Crystal & Space group & Case & Method & Remark & Result \\
\hline
monoclinic In$_2$Ga$_4$P$_5$As & Pm, monoclinic & - & GGA-PBEsol & - & calculated widest gap in the density of states around E$_F$ 0.702 eV; calculated energy of the lowest unoccupied state relative to the highest occupied state 0.702 eV \\
WS$_2$ & - & As$_\text{S}$ in a sheet, 1 in 24 & GGA-PBEsol & doubtful & energy of substitution 2.29 eV \\